## polar orthorhombic (Pca21) HfO2 with Mg on 6.25% of the cation sites and compensating vacancies on 3.12% of the O sites, (111) film at -2% biaxial strain, one quasi-random Hf30Mg2O62 cell, single domain, axis 1 the long one and 3 along the polarization as counted from fluorite
PBEsol results
remark: not checked against measurements
clamped-film piezoelectric coefficient d33,f along the film normal: -2.89 pm/V